First-principles data

* monoclinic HfO2 (P21/c, monoclinic), Lu_{Hf}–Cu_{i} complex, charge -1, spin 1/2, about C1 symmetry, nucleus: Cu with 4 O at 1.96 to 2.34 Å, 3 Hf at 2.59 to 2.74 Å and 1 Lu at 2.64 Å, part of the defect and with the most spin: DD-PBE0 on HSE06 geometries (remark: transition-metal guests' couplings missed their lab check; this charge is never the stable one) copper-63 isotropic hyperfine parameter 1936 MHz, dipolar ⁶³Cu hyperfine coupling A_dip (A∥ = A_iso + 2A_dip) 43.0 MHz
* wurtzite ZnO, Cu_{Zn}–Li_{i} complex, charge +1, spin 1/2, about C1 symmetry, nucleus: Cu with 4 O at 1.87 to 2.29 Å and 1 Li at 2.41 Å, part of the defect and with the most spin: DD-PBE0 on HSE06 geometries (remark: transition-metal guests' couplings missed their lab check; much of the isotropic part may be the PAW potential's error; the orbital term is left out, and may be large) copper-63 isotropic hyperfine parameter -168 MHz
* hexagonal La2O3, Cu_{La} defect, charge +2, spin 1, about C1 symmetry, nucleus: Cu with 4 O at 1.84 to 1.88 Å and 2 La at 3.21 to 3.22 Å, part of the defect, 3.66 Å from the atom with the most spin: DD-PBE0 on HSE06 geometries (remark: transition-metal guests' couplings missed their lab check; a lower, rearranged state exists) copper-63 isotropic hyperfine parameter -0.53 MHz, dipolar ⁶³Cu hyperfine coupling A_dip (A∥ = A_iso + 2A_dip) 0.76 MHz